{"compound": "trigonal Si3GeSn2", "space_group": "P3m1, trigonal", "system": "neutral antisite Ge on the Si sublattice (GeSi) (next to 3 Si and 1 Sn), 24-atom supercell", "method": "DFT-PBEsol", "remark": "doubtful", "density of states within about 0.4 eV of the Fermi level [states/eV per atom]": 0.233}
{"compound": "tetragonal CoNiSi4", "space_group": "P4/mmm, tetragonal", "system": "neutral vacant Si site (VSi), supercell size: 24 atoms, reference: pure elements", "method": "optB86b-vdW", "remark": "doubtful: it includes the strain energy of another functional's geometry", "formation energy [eV]": 2.0}
{"compound": "cassiterite (stannic oxide)", "system": "neutral vacant Sn site (VSn), +3% biaxial strain in the (001) plane, 24-atom supercell", "method": "DFT-PBE", "net spin moment of the cell [μB]": 3.997, "largest spin moment on one atom [μB]": 0.362}
{"compound": "orthorhombic Hf2TaC3", "space_group": "Immm, orthorhombic", "method": "rev-vdW-DF2", "volume [Å³/atom]": 12}